{"compound": "Ga2 Ge1 Te4", "space_group": "R3m", "system": "2D slab, 1-layer-thick film", "method": "rev-vdW-DF2", "average nearest-neighbour interatomic distance [angstrom]": 2.790, "height difference Δz between the highest and lowest atoms [angstrom]": 10.25, "cell parameter a [angstrom]": 4.052}
{"compound": "Co2 Si2 Zr1(100) slab", "space_group": "I4/mmm", "system": "5.6-Å-thick slab", "method": "DFT (PBEsol)", "average nearest-neighbour interatomic distance [angstrom]": 2.321, "film thickness (nucleus to nucleus) [angstrom]": 3.984, "minimum interatomic distance [angstrom]": 2.170}
{"compound": "B1 C5 Li1", "system": "(010) thin film, ~12 Å thick ({10-10} of the parent hexagonal lattice), outermost C replaced by Ge", "method": "DFT (PBE)", "average nearest-neighbour interatomic distance [angstrom]": 1.607, "height difference Δz between the highest and lowest atoms [angstrom]": 12.31, "distance from a substituted site to the nearest host atom in the film [angstrom]": 1.803}
{"compound": "tetragonal chalcocite (Cu2S)", "system": "(001) face, 10.4-Å-thick slab", "method": "r2SCAN meta-GGA", "average nearest-neighbour interatomic distance [angstrom]": 2.229, "film thickness (nucleus to nucleus) [angstrom]": 9.154, "minimum interatomic distance [angstrom]": 2.115}
{"compound": "C1b MnCoSb(110) slab", "system": "8.2-Å-thick slab", "method": "DFT (PBE)", "average nearest-neighbour interatomic distance [angstrom]": 2.451, "film thickness (nucleus to nucleus) [angstrom]": 6.537, "minimum interatomic distance [angstrom]": 2.318}
{"compound": "Al2Ga3P5", "space_group": "I-4m2", "system": "(100) surface, 7.8 Å film", "method": "DFT (PBE)", "average nearest-neighbour interatomic distance [angstrom]": 2.354, "film thickness (nucleus to nucleus) [angstrom]": 6.318, "minimum interatomic distance [angstrom]": 2.335}
{"compound": "ordered Mg0.5Zn0.5S0.75Se0.25(11-20) slab", "space_group": "P3m1", "system": "9.9-Å-thick slab", "method": "r2SCAN meta-GGA", "average nearest-neighbour interatomic distance [angstrom]": 2.349, "film thickness (nucleus to nucleus) [angstrom]": 8.340, "minimum interatomic distance [angstrom]": 2.241}
{"compound": "S1 Se1 Sn1", "space_group": "P-3m1", "system": "2D slab, layer count 2", "method": "PBE+D3(BJ)", "average nearest-neighbour interatomic distance [angstrom]": 2.642, "height difference Δz between the highest and lowest atoms [angstrom]": 9.003, "average interlayer spacing [angstrom]": 5.923}
{"compound": "SiC", "space_group": "R-3m", "system": "(11-20) surface, 9.3 Å film", "method": "DFT (PBE)", "average nearest-neighbour interatomic distance [angstrom]": 1.702, "film thickness (nucleus to nucleus) [angstrom]": 7.882, "minimum interatomic distance [angstrom]": 1.357}
{"compound": "Pb3 S2 Se1(110) slab", "space_group": "I4/mmm", "system": "9.1-Å-thick slab", "method": "DFT (PBE)", "average nearest-neighbour interatomic distance [angstrom]": 2.943, "film thickness (nucleus to nucleus) [angstrom]": 6.138, "minimum interatomic distance [angstrom]": 2.881}
{"compound": "Al1 Bi1 W1(100) slab", "space_group": "I4mm", "system": "5.3-Å-thick slab", "method": "DFT (PBE)", "average nearest-neighbour interatomic distance [angstrom]": 2.652, "film thickness (nucleus to nucleus) [angstrom]": 4.162, "minimum interatomic distance [angstrom]": 2.333}
{"compound": "Zn5SSe4", "space_group": "I-4m2", "system": "(100) surface, 5.9 Å film", "method": "DFT (PBEsol)", "average nearest-neighbour interatomic distance [angstrom]": 2.363, "film thickness (nucleus to nucleus) [angstrom]": 4.310, "minimum interatomic distance [angstrom]": 2.278}
{"compound": "Cu1 O1(101) slab", "space_group": "P42/mmc", "system": "5.1-Å-thick slab", "method": "DFT (PBE)", "average nearest-neighbour interatomic distance [angstrom]": 1.862, "film thickness (nucleus to nucleus) [angstrom]": 3.578, "minimum interatomic distance [angstrom]": 1.834}
{"compound": "ilmenite-type ZnTiO3", "space_group": "R-3", "system": "(0001) surface, 9.2 Å film", "method": "r2SCAN meta-GGA", "average nearest-neighbour interatomic distance [angstrom]": 1.886, "film thickness (nucleus to nucleus) [angstrom]": 7.291, "minimum interatomic distance [angstrom]": 1.849}
{"compound": "La1 Pd2 Sb2(100) slab", "space_group": "P4/nmm", "system": "4.6-Å-thick slab", "method": "DFT-LDA", "average nearest-neighbour interatomic distance [angstrom]": 2.690, "film thickness (nucleus to nucleus) [angstrom]": 3.043, "minimum interatomic distance [angstrom]": 2.649}
{"compound": "Co2 Fe3(010) slab", "space_group": "Fmmm", "system": "6.0-Å-thick slab", "method": "DFT (PBEsol)", "average nearest-neighbour interatomic distance [angstrom]": 2.390, "film thickness (nucleus to nucleus) [angstrom]": 4.014, "minimum interatomic distance [angstrom]": 2.354}
{"compound": "B2 C1 Ni2 Y1(100) slab", "space_group": "I4/mmm", "system": "5.3-Å-thick slab", "method": "DFT (PBE)", "average nearest-neighbour interatomic distance [angstrom]": 1.833, "film thickness (nucleus to nucleus) [angstrom]": 3.743, "minimum interatomic distance [angstrom]": 1.450}
{"compound": "Co1 F3(10-10) slab", "space_group": "R-3c", "system": "5.9-Å-thick slab", "method": "DFT (PBE)", "remark": "not the ground state", "average nearest-neighbour interatomic distance [angstrom]": 1.810, "film thickness (nucleus to nucleus) [angstrom]": 6.317, "minimum interatomic distance [angstrom]": 1.733}
{"compound": "Ga1 N1", "system": "(110) thin film, approximately 8 Å thick, with B on the outermost Ga sites", "method": "DFT (PBE)", "average nearest-neighbour interatomic distance [angstrom]": 1.721, "height difference Δz between the highest and lowest atoms [angstrom]": 5.720, "distance from a substituted site to the nearest host atom in the film [angstrom]": 1.475}
{"compound": "Hf1 Se3 Sn2 Te3", "system": "2D slab", "method": "DFT (PBEsol)", "average nearest-neighbour interatomic distance [angstrom]": 2.760, "height difference Δz between the highest and lowest atoms [angstrom]": 3.818, "cell parameter a [angstrom]": 3.766, "b [angstrom]": 20.94, "average distance between Se and its 3 nearest neighbours [angstrom]": 2.709, "average distance between Te and its 3 nearest neighbours [angstrom]": 2.919}
{"compound": "ordered In0.8Al0.2P(11-20) slab", "space_group": "R3m", "system": "4.1-Å-thick slab", "method": "DFT (PBE)", "average nearest-neighbour interatomic distance [angstrom]": 2.454, "film thickness (nucleus to nucleus) [angstrom]": 2.648, "minimum interatomic distance [angstrom]": 2.308}
{"compound": "tetrataenite (NiFe)", "system": "(110) face, 3.5-Å-thick slab", "method": "DFT (PBEsol)", "average nearest-neighbour interatomic distance [angstrom]": 2.393, "film thickness (nucleus to nucleus) [angstrom]": 1.687, "minimum interatomic distance [angstrom]": 2.370}
{"compound": "Ge1 Sc2 Te4(100) slab", "space_group": "I-4m2", "system": "5.9-Å-thick slab", "method": "DFT (PBE)", "average nearest-neighbour interatomic distance [angstrom]": 2.787, "film thickness (nucleus to nucleus) [angstrom]": 3.779, "minimum interatomic distance [angstrom]": 2.752}
{"compound": "Ga1 P1(110) slab", "system": "3.9-Å-thick slab", "method": "DFT (PBE)", "average nearest-neighbour interatomic distance [angstrom]": 2.306, "film thickness (nucleus to nucleus) [angstrom]": 2.350, "minimum interatomic distance [angstrom]": 2.306}